First-principles data

* orthorhombic Ru3PtNi2 (Cmmm): WC (remark: doubtful: it includes the strain energy of another functional's geometry) ΔEf 0.1 eV per atom
* CaZn5O6 (P3m1): MACE-MPA-0 (machine-learned potential) ΔEf -1.8 eV per atom
* triclinic C20H16Cl4Cu4P4 (P-1): HSE06+D3(BJ) ΔEf 0.0 eV per atom
* CSe2 (Pa-3): optB88-vdW ΔEf 0.7 eV per atom
* CrAu5As (P4/mmm): PET-OMat-S (machine-learned potential) (remark: not the ground state) ΔEf 0.1 eV per atom
* orthorhombic Si13C (Imm2): r2SCAN ΔEf 0.1 eV per atom
* triclinic Cu3Te6BrCl2 (P1): PET-OMat-S (machine-learned potential) ΔEf -0.3 eV per atom
* rhombohedral PSe2 (R-3m): rVV10 ΔEf 0.1 eV per atom